First-principles data

NdHf₃S₆ (C2/m); r2SCAN+rVV10, for the best-conducting or the mean polarisation; energy ħω_pl of the lowest plasma resonance (highest-conductivity or mean polarisation) 1.91 eV
Sn3Ge5Si2O20 (P2); DFT (r2SCAN); theoretical density 6.21 g/cm³; decomposition energy (negative if stable) 52 meV atom⁻¹; cohesive energy E_c 5.20 eV per atom
Ca3Ta4O12F2 (R-3m); DFT (r2SCAN); theoretical density 6.30 g/cm³; decomposition energy (negative if stable) 21 meV atom⁻¹; cohesive energy E_c 6.93 eV per atom
MnCrN₂ (P4/mmm); DFT (r2SCAN); r2SCAN full-QHA average linear CTE at 300 K 7.0 ppm/K; percentage of the positive CTE contribution offset by negative-Grüneisen modes at 300 K (r2SCAN) 1 %
HfSn2S4 (Pnma); TASK; theoretical E_g 1.66 eV
BaCdZnSb₂ (Pnma), temperature: 600, bands: hse06, carriers: electrons, doping: 19; strained cells' stresses (r2SCAN+rVV10); longitudinal modulus C_L as entered in AMSET 68 GPa
Na5(IO3)4F·2H2O (I4); r2SCAN+rVV10; modulus of rigidity 13 GPa; Young's modulus E 32 GPa
Li2Hf(CN2)3 (R-3c); r2SCANh (remark: without LO-TO splitting); highest optical phonon frequency at Γ 2318 cm-1
Li₂PtAl₃O₆ (R3̄m); DFT (r2SCAN); intermediate-to-maximum principal plasma frequency ratio 1; planar-surface α_s 69 %; light transmittance τ_v of a layer of thickness 10 nm under daylight illumination 83 %; quasi-static Q_LSPR (−ε_1/ε_2) at 633 nm 0.00; reflectivity R(λ = 633 nm) 14 %; polarised reflectance contrast ΔR at 633 nm 3 points
GeBO3 (P21/c); HSE06, of the electrons alone, at long wavelengths; Δn 0.116; index of refraction 1.571
Ba₂CuWO₆ (C2/m); r2SCAN+U; theoretical min. direct gap 1.98 eV
Cs₂HfO₃ (Cmce); DFT (r2SCAN); K_0 27 GPa
LiY2Mg2AlB12 (Pmc21); DFT (r2SCAN); volume per atom 9.9 A^3/atom
MgGa₂O₄ (Imma); DFT (r2SCAN); modulus of rigidity 99 GPa; Young's modulus E 252 GPa
LiMg2NTe (P4/mmm); DFT (r2SCAN); theoretical density 4.12 g/cm³; decomposition energy (negative if stable) 131 meV atom⁻¹; cohesive energy E_c 3.31 eV per atom
TiAl₃ (I4/mmm); DFT (r2SCAN); theoretical E_g 0.00 eV; vs experimental value: TiAl3 (phase not stated): band gap 0 eV (metallic, no gap)